Simulation summary

formula; symmetry; case; theory; remark; substitutional energy [eV]
trigonal Mo₂WS₃Se₃; P3m1; Ta atom occupying a Mo lattice site (TaMo) (next to 3 S and 3 Se), 1/8 substitution; TM; doubtful: it includes the strain energy of another functional's geometry; -0.36
tetragonal In₆Pt; P4/mmm; Co atom occupying a Pt lattice site (CoPt), 1/4 substitution; r2SCAN meta-GGA; -; 1.92
ScPtNiSn; F-43m; Mn substituting for Sc, 1 in 8; MACE-MPA-0 (machine-learned potential); -; 1.80
tetragonal Ga₂CoIr₂CrTi₂; P4̄m2; vanadium atom occupying a Cr lattice site, 1/4 substitution; MACE-MPA-0 (machine-learned potential); -; -0.46
tetragonal AlPd₆Hf; P4/mmm; Ag atom occupying a Pd lattice site (AgPd) (next to 4 Hf and 8 Pd), 1/24 substitution; r2SCAN meta-GGA; -; 0.80
tetragonal PdPt₉Ti₂; P4/mmm; Ni atom occupying a Pt lattice site (NiPt) (site 2 of 4), 1/18 substitution; HSE06 hybrid DFT; doubtful: it includes the strain energy of another functional's geometry; 0.58
trigonal Al₂Nb₃ZrC₂; P3m1; P atom occupying a C lattice site (PC) (next to 3 Nb and 3 Zr), 1/8 substitution; GGA-PBEsol; -; 1.12
monoclinic Pd₂Pt₅Mg; C2/m; Ag atom occupying a Pd lattice site (AgPd), 1/8 substitution; AM05; doubtful: it includes the strain energy of another functional's geometry; 0.25